When L12 Ni3Ge (Pm-3m) is calculated with DFT-LDA, the DOS within ~0.4 eV of EF is 0.699 states/eV per atom.
When the point defect V_Os[0] in Cs2OsCl4Br2 (I4/mmm, tetragonal) (36-atom simulation cell) is calculated with DFT (PBEsol), the DOS within ~0.4 eV of EF is 0.772 states/eV per atom, the electron spin polarization in an energy window around EF is -5.04 %, the M_tot per cell is 8.035 Bohr magnetons and the largest atomic spin magnetic moment is 1.740 Bohr magnetons.
We ran hybrid DFT (HSE06) on the point defect B_i[0] in Ti3Te (Pm-3n, cubic) (32-atom simulation cell) and found that its DOS within ~0.4 eV of EF is 0.882 states/eV per atom.
When the point defect V_Mg[0] in Ca4MgSn3 (C2/c, monoclinic) (32-atom simulation cell) is calculated with hybrid DFT (HSE06), the DOS within ~0.4 eV of EF is 0.607 states/eV per atom.
When the point defect Sc_Nb in TaNb2C2 (R-3m, rhombohedral) (substitution level 1/14) is calculated with hybrid DFT (HSE06), the DOS within ~0.4 eV of EF is 0.264 states/eV per atom.
We ran hybrid DFT (HSE06) on L12 Au3Cu and found that its DOS within ~0.4 eV of EF is 0.215 states/eV per atom.
When the point defect V_Sn[0] in Sc2Zn2Sn (P4/mbm, tetragonal) (30-atom simulation cell) is calculated with HSE12s, the DOS within ~0.4 eV of EF is 0.427 states/eV per atom.
We ran DFT (r2SCAN) on Ti2CSb (R-3m, rhombohedral) and found that its DOS within ~0.4 eV of EF is 0.786 states/eV per atom.
When the point defect V_Cu[0] in Ti2MoCu (Fm-3m, cubic) (32-atom simulation cell) is calculated with r2SCAN+D3(BJ), the DOS within ~0.4 eV of EF is 0.749 states/eV per atom.
We ran AM05 on the point defect S_As (site 4 of 4) in In6AlP3As4 (Cm, monoclinic) (substitution level 1/12) and found that its DOS within ~0.4 eV of EF is 0.400 states/eV per atom.
We ran DFT (PBEsol) on the point defect Ga_Zn (site 3 of 3) in Sr5Zn6 (C2/m, monoclinic) (substitution level 1/18) and found that its DOS within ~0.4 eV of EF is 0.822 states/eV per atom.
We ran hybrid DFT (HSE06) on the point defect Zr_i[0] in Zr5Ge2Sb (Fmmm, orthorhombic) (32-atom simulation cell) and found that its DOS within ~0.4 eV of EF is 0.563 states/eV per atom.
We ran hybrid DFT (HSE06) on the point defect V_Cu[0] (site 1 of 3) in Cu2O3 (Cmmm, orthorhombic) (30-atom simulation cell) and found that its DOS within ~0.4 eV of EF is 0.116 states/eV per atom, its electron spin polarization in an energy window around EF is -94.73 %, its M_tot per cell is 11 Bohr magnetons and its largest atomic spin magnetic moment is 1.044 Bohr magnetons.
We ran DFT (PBEsol) on the point defect V_Ta[0] in TaW3N4 (Pmm2, orthorhombic) (32-atom simulation cell) and found that its DOS within ~0.4 eV of EF is 0.392 states/eV per atom.
We ran DFT (PBEsol) on the point defect V_N[0] (site 2 of 4) in HfTi2N3 (P-1, triclinic) (24-atom simulation cell) and found that its DOS within ~0.4 eV of EF is 0.387 states/eV per atom.
We ran DFT (r2SCAN) on the point defect W_Mo[0] in TaW6Mo (P4/mmm, tetragonal) (32-atom simulation cell) and found that its DOS within ~0.4 eV of EF is 0.378 states/eV per atom.
When the point defect O_N (site 4 of 7) in Hf4Zr2TiN7 (R3m, rhombohedral) (x_O = 14.3%) is calculated with PBEsol+U, the DOS within ~0.4 eV of EF is 0.349 states/eV per atom.
When the point defect Rh_P[0] in LaRh2P2 (P3221, trigonal) (30-atom simulation cell) is calculated with DFT (r2SCAN), the DOS within ~0.4 eV of EF is 0.448 states/eV per atom.
When the point defect Se_S (site 2 of 3) in HfSnS3Te (P3m1, trigonal) (substitution level 1/12) is calculated with BEEF-vdW (remark: doubtful), the DOS within ~0.4 eV of EF is 0.330 states/eV per atom.
When the point defect Fe_Cr in tetragonal Cr2B (substitution level 1/16) is calculated with hybrid DFT (HSE06), the DOS within ~0.4 eV of EF is 0.438 states/eV per atom.
When the point defect Sc_Sn[0] (7-fold site) in Sc2Ir3Sn2 (R3m, rhombohedral) (28-atom simulation cell) is calculated with DFT-LDA, the DOS within ~0.4 eV of EF is 0.451 states/eV per atom.
We ran hybrid DFT (HSE06) on HfTiVSi2Ge (Pmmn, orthorhombic) and found that its DOS within ~0.4 eV of EF is 0.452 states/eV per atom and its highest Γ-point phonon frequency of the simulation cell is 385.5 cm-1.
We ran DFT (r2SCAN) on LaCo4Al (P-6m2, hexagonal) and found that its DOS within ~0.4 eV of EF is 0.901 states/eV per atom, its electron spin polarization in an energy window around EF is -51.68 % and its largest atomic spin magnetic moment is 1.833 Bohr magnetons.
We ran DFT (PBEsol) on the point defect La_i[0] in La2AgBi (P4/mmm, tetragonal) (32-atom simulation cell) and found that its DOS within ~0.4 eV of EF is 0.907 states/eV per atom.